* BN (boron nitride) in F-43m, C–C defect pair (CB–CB), C2v-symmetric defect, net charge 0: PBEsol at r2SCAN's lattice ⟨d(C–N)⟩ over 3 neighbours of the defect's second C atom 1.472 angstrom, mean C–N distance (one C of the defect pair to 3 N neighbours) 1.472 angstrom